r²SCAN predicts that the (112) facet of CuBSe₂ [#115] has an ionization potential (IP) of 5.0 eV.